{"formula": "α-cristobalite SiO2(101) with 4.9 single silanols per nm²", "case": "band of the O-H stretch of hydrogen-bonded OH bonded to Si (the higher in wavenumber of 2 such; one mode per cell) at the reacting site before the step Sn-O-H* + HfCl4 → Sn-O-HfCl3* + HCl (earlier: SnCl4 binds at O-H and loses Cl as HCl, then H2O replaces the grafted group's Cl with OH, releasing HCl (three times)), 1.6 nm² cell", "xc": "rev-vdW-DF2", "avg. bond length (stretching bonds) [angstrom]": 0.991}